Computed values

RbCdInCl₆(11-20) surface (P312) (10.0 Å film) was studied in LDA, where its electron affinity χ equals 4.41 eV. The neutral Ga vacancy (V_Ga) in Pt₄Ni₃Ga (C2/m) (32-atom cell, from the pure elements) was studied in PET-OMat-S (machine-learned potential), where its energy of formation equals 2.50 eV. Within r²SCAN, CoCu₂Al₈ (C2/m) is found to have a minimum nearest-neighbour distance of 2.363 angstrom. CrPO₄F (C2/c) was studied in HSEsol (remark: doubtful), where its computed widest band gap in the vicinity of the Fermi level equals 1.351 eV. IrPt₂B₂(100) surface (C2/m) (12.1 Å film) was studied in WC, where its computed Eg equals 0.00 eV. Within rev-vdW-DF2, MoRuGe(11-20) surface (P-6m2) (8.4 Å film) is found to have a vacuum work function of 4.79 eV. The (11-20) surface of Ga3NPSb (P3m1) (7.5 Å film) was studied in r²SCAN+SOC, where its computed lowest direct band-gap energy E_dir equals 0.627 eV. Within r²SCAN+SOC, HgIn₂PbCl₄(010) surface (C2/m) (6.5 Å film) (remark: doubtful: it includes the strain energy of another functional's geometry) is found to have a surface energy γ of 0.21 J/m2. Within HSEsol, ZrNi₃S₃ (R-3) (remark: doubtful: the cells may be in different spin or electronic states, so their differences needn't come from the stated change) is found to have a largest local magnetic moment (spin contribution) of 0.601 μB. Within rVV10, a substitutional B impurity at the C site (B_C) in ZnC (P-3m1) (1 in 18) is found to have a substitution energy of 0.16 eV. A substitutional P impurity at the Se site (P_Se) (next to 2 Sc and 4 Y) in YScSe₂ (P4/mmm) (1 in 16) was studied in LDA (remark: doubtful: it includes the strain energy of another functional's geometry), where its substitution energy equals -0.17 eV. Within r²SCAN, Cs4RhO4 (C2/m) is found to have a largest local magnetic moment (spin contribution) of 1.467 μB. DyMn₂Ge₂ (I4/mmm) was studied in PET-OMat-S (machine-learned potential), where its atomic volume equals 16.8 Å³/atom. The (010) surface of HfCo6Ga5 (Cmmm) (6.1 Å film) was studied in HISS, where its net magnetization equals 0.85 μ_B/atom. Within optB86b-vdW, a nanosheet of TiTe₅ (Cmcm) (1 layer) (remark: doubtful) is found to have a vacuum work function of 4.54 eV. Within HSE06, Ta₅Cr(010) surface (Cmmm) (13.6 Å film) (remark: doubtful: it includes the strain energy of another functional's geometry) is found to have a surface energy γ of 2.59 J/m2. The neutral Fe vacancy (Vac_Fe) in VFe₄Au (F-43m) (24-atom cell) was studied in PBEsol+DMFT, where its maximum long-time d-shell magnetic moment in the paramagnetic phase equals 1.347 μB and its largest instantaneous d-shell magnetic moment equals 2.184 μB. Within SevenNet-l3i5 (machine-learned potential), the neutral In vacancy (V_In) (site 2 of 3) in ordered Sc₀.₂₅In₀.₃₇₅Ga₀.₃₇₅N (Cm) (32-atom cell, from the pure elements) is found to have an energy of formation of 5.30 eV. Within LDA, a neutral Zn-on-Cd antisite (site 1 of 2) in MgCd2Zn3Se6 (Cm) (36-atom cell, from the pure elements) (remark: doubtful: it includes the strain energy of another functional's geometry) is found to have an energy of formation of -0.16 eV. Within GGA-PBEsol, YBiO₄ (P2/c) (remark: without LO-TO splitting) is found to have a highest-frequency Γ mode without LO–TO splitting of 614 cm^-1. CeYRh₂P₂ (Pc) was studied in r²SCAN, where its average nearest-neighbor distance around Y (CN = 12) equals 3.066 angstrom and its average nearest-neighbor distance around Ce (CN = 12) equals 3.071 angstrom. Within HSE06, HgZnSSe (P2221) is found to have an atomic volume of 24.4 Å³/atom. The neutral Ca vacancy (V_Ca) in CaPd₂Sn (P6₃/mmc) (32-atom cell) was studied in HSE06, where its electronic density of states near the Fermi level (within about 0.4 eV) equals 0.406 states/eV per atom. Within HSE06, TiVGe (I4/mmm) (remark: doubtful: it includes the strain energy of another functional's geometry) is found to have an enthalpy of formation of -0.68 eV/atom. Within GGA-PBEsol, TiNbWAl (P4mm) (remark: without LO-TO splitting) is found to have a highest-frequency Γ mode without LO–TO splitting of 310 cm^-1. A substitutional Si impurity at the P site (Si_P) (site 1 of 2) in ordered AlP₀.₅As₀.₅ (R3) (1 in 8) was studied in r²SCAN+rVV10, where its computed widest band gap in the vicinity of the Fermi level equals 0.737 eV and its computed electronic gap between occupied and empty levels equals 0.000 eV. Au₂AgIn₂ (Pmmn) was studied in GGA-PBEsol, where its enthalpy of formation equals -0.15 eV/atom. A (10-10)-oriented film of GdPdAl (about 12 Å thick, with Sc for the outermost Gd) was studied in GGA-PBEsol, where its electronic density of states near the Fermi level (within about 0.2 eV) equals 0.750 states/eV per atom, its spin polarization near EF equals 3.50 % and its largest local magnetic moment (spin contribution) equals 6.996 μB. Rb₂MgFeH₆(11-20) surface (P-3m1) (6.0 Å film) was studied in r²SCAN, where its ionization energy equals 2.34 eV. Within GGA-PBEsol, CaLaPd4Ge2 (P-6m2) (remark: without LO-TO splitting) is found to have a highest-frequency Γ mode without LO–TO splitting of 209 cm^-1. LaAu₃Al₃(010) surface (Pmmn) (10.6 Å film) was studied in HSE06, where its computed Eg equals 0.00 eV. Within MS-PBEl, Sc3Pd2Ga4 (P-6) is found to have an electronic density of states near the Fermi level (within about 0.4 eV) of 0.369 states/eV per atom.